Simulation summary

Formula  Space group  Case  Method  Remark  Result  experiment
MnFeS3  P21/m  (100) surface, 11.1 Å film  HSE06  doubtful  E<sub>vac</sub> − E<sub>F</sub> 5.99 eV  -
Ca<sub>5</sub>PdAg<sub>4</sub>(101) surface  P4/mmm  film thickness 7.1 Å  HSE06  -  E<sub>vac</sub> − E<sub>F</sub> 3.23 eV  -
CaNbB<sub>4</sub>(11-20) surface  P6/mmm  film thickness 4.6 Å  PBEsol+DMFT  -  long-time d-shell moment in the paramagnet (maximum over sites) 0.098 μ_B; maximum instantaneous local moment of a d shell 1.692 μ_B; effective mass enhancement 1.039  -
BeCN2  I-42d  Sb substituting for Be, 1 in 12  HSE06  doubtful  theoretical max. energy gap near E<sub>F</sub> 1.958 eV  -
Ru<sub>4</sub>FeGa<sub>5</sub>(101) surface  P4/mmm  film thickness 11.7 Å  HSE03  doubtful  E<sub>vac</sub> − E<sub>F</sub> 3.91 eV  -
Rb<sub>2</sub>LiAlH<sub>6</sub>  Fm-3m  -  PBEsol  -  theoretical E<sub>g</sub> 2.17 eV  -
Li<sub>2</sub>PdSb  F-43m  neutral vacancy on the Pd sublattice, 32-site supercell, all Δμ = 0 relative to the elemental phases  PBEsol  -  ΔE<sub>f</sub> 1.48 eV  -
In4Al2N5P  P3m1  O substituting for N (site 5 of 5), 1 in 15  r2SCAN  -  theoretical E<sub>LUMO</sub> − E<sub>HOMO</sub> 0.000 eV  -
IrPt(100) surface  P4/nmm  film thickness 6.8 Å  r2SCAN  -  E<sub>vac</sub> − E<sub>F</sub> 4.99 eV  -
CaCl2  P42/mnm  -  vdW-DF  -  E<sub>form</sub> -2.76 eV atom⁻¹  CaCl2 (Pnnm): formation enthalpy -190 kcal/mol
Pd<sub>4</sub>Se<sub>2</sub>Te<sub>3</sub>S<sub>3</sub>  P1  -  rVV10  -  mass density 6.653 g cm⁻³; average distance from each atom to its closest neighbor 2.501 Å; a-axis lattice constant 6.353 Å; lattice parameter b 6.414 Å; c-axis length 6.510 Å; ⟨d<sub>NN</sub>⟩ for S 2.203 Å  -
C11b Cr<sub>2</sub>Al  I4/mmm  -  LAK  -  average DOS within approximately ±0.4 eV of the Fermi level 0.683 states/eV per atom  -
V<sub>3</sub>Ag<sub>2</sub>(110) surface  I4/mmm  film thickness 8.5 Å  PBEsol  -  surface energy γ 1.92 J/m^2  -
In<sub>4</sub>Sn<sub>5</sub>  I4/mmm  neutral vacancy on the Sn sublattice (next to 6 In and 6 Sn), 27-atom supercell  r²SCAN+rVV10  -  average DOS within approximately ±0.4 eV of the Fermi level 0.468 states/eV per atom  -
In<sub>3</sub>BN<sub>4</sub>  P-43m  Si incorporated on the B sublattice, 1 of 8 replaced  PBEsol  -  substitution energy E<sub>sub</sub> -2.00 eV  -
InSeF  C2/m  -  HSE06+D3  -  theoretical direct band gap 2.465 eV  -
SrCaSn(110) surface  F-43m  film thickness 8.2 Å  HSEsol  -  theoretical E<sub>g</sub> 0.38 eV  -
Rb<sub>2</sub>TeBr<sub>4</sub>I<sub>2</sub>(101) surface  I4/m  film thickness 12.7 Å  r2SCAN  -  E<sub>vac</sub> − E<sub>CBM</sub> 4.01 eV  -
FeCoAs4  P2/m  Pb substituting for As (next to 1 As, 2 Co and 1 Fe), 1 in 16  OFR2  doubtful: the average over energy may be far from the value at the Fermi level itself, and can even change the other way  average DOS within approximately ±0.4 eV of the Fermi level 0.366 states/eV per atom  -
MgSeO4  I-4  V substituting for Se, 1 in 8  BLYP  -  total spin moment m<sub>s</sub> of the cell 1 μ_B; largest on-site spin moment 0.256 μ_B  -
ordered Mo<sub>0.125</sub>W<sub>0.875</sub>N  Imm2  -  PET-OMat-S (machine-learned potential)  -  bulk elastic modulus 373 GPa  -
Mg<sub>6</sub>ZnGa  Fmmm  Au incorporated on the Mg sublattice (next to 2 Ga, 8 Mg and 2 Zn), 1 of 24 replaced  HSE06  -  substitution energy E<sub>sub</sub> -0.89 eV  -
PdSnF<sub>6</sub>  R-3m  -  evGW0@r²SCAN  -  theoretical E<sub>g</sub> 4.19 eV  -
Mg₂Ir₅ZnB₂  No. 127  point defect Pt_Ir (14-fold site), substituted fraction x = 1/20  HSE06  doubtful: it includes the strain energy of another functional's geometry  substitution energy E<sub>sub</sub> -0.51 eV  -
Ca2CdSb2  Pnma  (100) surface, 10.7 Å film  HSE06  -  average distance from each atom to its closest neighbor 2.993 Å; extent of the slab's atomic coordinates along the surface normal 10.26 Å; separation of the closest pair of atoms 2.815 Å  -
HfZrGe<sub>2</sub>O<sub>8</sub>  P-1  -  PBEsol  -  E<sub>form</sub> -2.60 eV atom⁻¹  -
C54 TiGe<sub>2</sub>(010) surface  -  film thickness 6.4 Å  PBEsol  -  surface energy γ 1.49 J/m^2  -
Y6RuRh5  Cmmm  (010) surface, 21.5 Å film  r²SCAN+SOC  -  E<sub>vac</sub> − E<sub>F</sub> 3.60 eV  -
ordered HgS<sub>0.5</sub>Te<sub>0.5</sub>(110) surface  I-42d  film thickness 6.6 Å  N12-SX  -  theoretical direct band gap 1.499 eV  -
Ba<sub>3</sub>Zn<sub>2</sub>Sn<sub>4</sub>  C2/m  -  PBEsol  -  average bond length from Sn to its 3 closest atoms 2.751 Å  -
Sr<sub>2</sub>AlNbO<sub>6</sub>  Fm-3m  Pb incorporated on the Al sublattice, 1 of 4 replaced  MS-B86bl  doubtful  total spin moment m<sub>s</sub> of the cell 0.406 μ_B; largest on-site spin moment 0.126 μ_B  -
2H-ScCuO<sub>2</sub>  P6<sub>3</sub>/mmc  Pt incorporated on the Sc sublattice, 1 of 8 replaced  WC  -  total spin moment m<sub>s</sub> of the cell 1 μ_B; largest on-site spin moment 0.526 μ_B  -